| crystal | symmetry | functional | result |
|---|---|---|---|
| ZnCu₂Fe | P4mm | DFT (r2SCAN) | electrons per atom (filled shells, Fe 3d) 6.8; band centre from the Fermi level (filled shells, Fe 3d) -2.76 eV; electrons per atom (filled shells, Cu 3d) 9.8; band centre from the Fermi level (filled shells, Cu 3d) -3.17 eV; electrons per atom (filled shells, Zn 3d) 10; band centre from the Fermi level (filled shells, Zn 3d) -7.74 eV |
| Zn₄PtNi₂ | I4/mmm | DFT (r2SCAN) | bulk modulus 149 GPa |